DFT results

## BeHg₄Se₃S₂ (space group Imm2, no. 44), at 4 gigapascals
r²SCAN results
theoretical energy band gap: 0.00 eV

## Pt-In compound PtIn₂ (space group I4/mcm, no. 140), using the RhIn₂ cell parameters
HSE06 results
theoretical energy band gap: 0.00 eV

## magnetite (iron(II,III) oxide) (space group Fd3̄m, no. 227)
PBEsol results
D(E) averaged from about 0.4 eV below to about 0.4 eV above EF: 0.507 states/eV per atom
spin polarization near the Fermi level: -67.14 %
maximum local spin moment: 3.480 Bohr magnetons
experimental value: ordered moment 3.82 μB (single crystal, for Fe, 298 K, A (tetrahedral) site, 1.2% Ti, room temperature uncertain)

## Ca-Pt-Li compound Ca₂Pt₂Li (space group Immm, no. 71)
HISS+SOC results
theoretical energy band gap: 0.00 eV